DFT results

Crystal	Symmetry	Method	Result
Ba2FeOsO6	R-3m	r²SCAN+U shifted to the HSE06 gap	refractive index at long wavelengths 2.32; electronic permittivity 5.39; refractive index at 589 nm 2.52; birefringence at long wavelengths 0.092; birefringence at 589 nm 0.130; onset of direct absorption at 1 per μm 2.64 eV
Tl3AgMo2O8	P-3m1	r²SCAN shifted to the HSE06 gap	refractive index at long wavelengths 2.16; electronic permittivity 4.66; refractive index at 589 nm 2.23; birefringence at long wavelengths 0.029; birefringence at 589 nm 0.027; Abbe number 22
Bi2TeS5	Cmcm	r²SCAN+rVV10 shifted to the HSE06 gap	refractive index at long wavelengths 3.72; electronic permittivity 13.8; refractive index at 589 nm 3.88; birefringence at long wavelengths 1.853; birefringence at 589 nm 1.291; onset of direct absorption at 1 per μm 0.91 eV
cubic Fr2TlLuF6	Fm-3m, no. 225	r²SCAN shifted to the HSE06 gap + spin-orbit coupling	refractive index at long wavelengths 1.63; electronic permittivity 2.67; refractive index at 589 nm 1.65; Abbe number 45; onset of direct absorption at 1 per μm 5.81 eV; computed onset above band gap 0.19 eV
monoclinic MgTi14O25	C2/c, no. 15	r²SCAN+U shifted to the HSE06 gap	refractive index at long wavelengths 2.45; electronic permittivity 6.03; refractive index at 589 nm 2.01; birefringence at long wavelengths 0.164; birefringence at 589 nm 0.557; onset of direct absorption at 1 per μm 1.16 eV
trigonal ordered Rb1.5Na0.5ZnF4	P-3m1, no. 164	r²SCAN shifted to the HSE06 gap	refractive index at long wavelengths 1.42; electronic permittivity 2.01; refractive index at 589 nm 1.42; birefringence at long wavelengths 0.016; birefringence at 589 nm 0.017; Abbe number 92
NaTlIn2I4	P2/m	r²SCAN+rVV10 shifted to the HSE06 gap	refractive index at long wavelengths 2.41; electronic permittivity 5.81; refractive index at 589 nm 2.71; birefringence at long wavelengths 0.031; birefringence at 589 nm 0.037; onset of direct absorption at 1 per μm 2.13 eV
monoclinic LaSnF7	P21, no. 4	r²SCAN shifted to the HSE06 gap	refractive index at long wavelengths 1.45; electronic permittivity 2.10; refractive index at 589 nm 1.46; birefringence at long wavelengths 0.014; birefringence at 589 nm 0.015; Abbe number 82
monoclinic BaSn2Te3	C2/c, no. 15	r²SCAN+rVV10 shifted to the HSE06 gap	refractive index at long wavelengths 3.76; electronic permittivity 14.1; refractive index at 589 nm 4.96; birefringence at long wavelengths 0.301; birefringence at 589 nm 1.452; onset of direct absorption at 1 per μm 1.39 eV
MoP4O12	P-1	r²SCAN+U shifted to the HSE06 gap	refractive index at long wavelengths 1.73; electronic permittivity 2.98; refractive index at 589 nm 1.78; birefringence at long wavelengths 0.112; birefringence at 589 nm 0.169; onset of direct absorption at 1 per μm 2.51 eV
Ba3TeSe2	Immm	r²SCAN+rVV10 shifted to the HSE06 gap	refractive index at long wavelengths 2.24; electronic permittivity 5.03; refractive index at 589 nm 2.40; birefringence at long wavelengths 0.004; birefringence at 589 nm 0.007; onset of direct absorption at 1 per μm 2.78 eV
Li2AgThCl8	P-1	r²SCAN+rVV10 shifted to the HSE06 gap	refractive index at long wavelengths 2.07; electronic permittivity 4.29; refractive index at 589 nm 2.04; birefringence at long wavelengths 0.628; birefringence at 589 nm 0.373; onset of direct absorption at 1 per μm 1.60 eV
triclinic Rb2Ag2F7	P-1, no. 2	r²SCAN shifted to the HSE06 gap	refractive index at long wavelengths 2.10; electronic permittivity 4.41; birefringence at long wavelengths 1.436; birefringence at 589 nm 1.586; onset of direct absorption at 1 per μm 1.23 eV; computed onset above band gap 0.03 eV
orthorhombic ScNpO3	Pnma, no. 62	r²SCAN shifted to the HSE06 gap	refractive index at long wavelengths 2.21; electronic permittivity 4.87; refractive index at 589 nm 2.30; birefringence at long wavelengths 0.009; birefringence at 589 nm 0.006; Abbe number 14
orthorhombic Cr3O8	Pnnm, no. 58	r²SCAN+U shifted to the HSE06 gap	refractive index at long wavelengths 2.47; electronic permittivity 6.10; refractive index at 589 nm 3.42; birefringence at long wavelengths 0.281; birefringence at 589 nm 1.559; onset of direct absorption at 1 per μm 1.58 eV
Ba2In(OH)7	C2/c	r²SCAN shifted to the HSE06 gap	refractive index at long wavelengths 1.66; electronic permittivity 2.76; refractive index at 589 nm 1.68; birefringence at long wavelengths 0.007; birefringence at 589 nm 0.008; Abbe number 53
monoclinic K2Os(NO)(NO2)2Cl3	P21/m, no. 11	r²SCAN shifted to the HSE06 gap	refractive index at long wavelengths 1.87; electronic permittivity 3.50; refractive index at 589 nm 1.94; birefringence at long wavelengths 0.373; birefringence at 589 nm 0.432; Abbe number 16
CrOF	P21/c	r²SCAN+U shifted to the HSE06 gap	refractive index at long wavelengths 1.95; electronic permittivity 3.81; refractive index at 589 nm 2.00; birefringence at long wavelengths 0.039; birefringence at 589 nm 0.039; Abbe number 28
rhombohedral CeNi(BO3)2	R-3, no. 148	r²SCAN+U shifted to the HSE06 gap	refractive index at long wavelengths 2.02; electronic permittivity 4.09; refractive index at 589 nm 2.12; birefringence at long wavelengths 0.075; birefringence at 589 nm 0.083; Abbe number 11
monoclinic Ag6W3O8(TeO3)4	C2/c, no. 15	r²SCAN shifted to the HSE06 gap	refractive index at long wavelengths 2.16; electronic permittivity 4.68; refractive index at 589 nm 2.24; birefringence at long wavelengths 0.067; birefringence at 589 nm 0.076; Abbe number 21
monoclinic rubidium strontium phosphate	P21/m, no. 11	r²SCAN shifted to the HSE06 gap	refractive index at long wavelengths 1.58; electronic permittivity 2.49; refractive index at 589 nm 1.59; birefringence at long wavelengths 0.020; birefringence at 589 nm 0.021; Abbe number 72
Ba2Pd(PO4)2	C2/m	r²SCAN shifted to the HSE06 gap	refractive index at long wavelengths 1.70; electronic permittivity 2.90; refractive index at 589 nm 1.73; birefringence at long wavelengths 0.088; birefringence at 589 nm 0.102; Abbe number 40
CaN2I2	C2/m	r²SCAN shifted to the HSE06 gap + spin-orbit coupling	refractive index at long wavelengths 1.76; electronic permittivity 3.10; refractive index at 589 nm 1.80; birefringence at long wavelengths 0.080; birefringence at 589 nm 0.085; Abbe number 26
monoclinic Li3PbF7	Cm, no. 8	r²SCAN shifted to the HSE06 gap	refractive index at long wavelengths 1.52; electronic permittivity 2.32; refractive index at 589 nm 1.54; birefringence at long wavelengths 0.038; birefringence at 589 nm 0.043; Abbe number 41